Within sX-LDA, Sr<sub>3</sub>PbZr<sub>4</sub>Se<sub>12</sub> in Pm (remark: doubtful: it includes the strain energy of another functional's geometry) is found to have an energy of mixing from SrZrSe3 and PbZrSe3 in the Pnma structure of 5.690 meV/atom.